Simulation summary

According to rev-vdW-DF2, an ordered monolayer of the thiol C12H23F3S (R-SH → RS* + ½ H2, R = 12,12,12-trifluorododecyl) on pristine (0001) facet of Co (Γ = 3.81 molecules nm⁻², 1/cell) (remark: not checked against measurements; uncertain by about 0.2 μB) has a coating-induced spin moment change of the ferromagnetic slab of -0.6 μB per molecule.